DFT results

PBEsol gives perovskite CaTiO3:Nd,Al (2 Nd_Ca + 2 Al_Ti per 8 f.u.) (single SQS, relaxed to zero stress) (remark: not checked against measurements; the perovskite cell's tilts and polarity may come from its cation order) an energy with respect to 0.75 CaTiO3 + 0.25 NdAlO3 in their perovskite phases of 36.5 meV per formula unit.